{"compound": "W-doped (11-24)[1-100] symmetric tilt GB in hcp Ru", "system": "one solute atom per 0.65 nm²", "method": "r2SCAN", "remark": "this method missed its lab check", "min E_seg vs. substitutional solute in bulk Ru (E_seg < 0: segregation favored) [eV]": -0.10}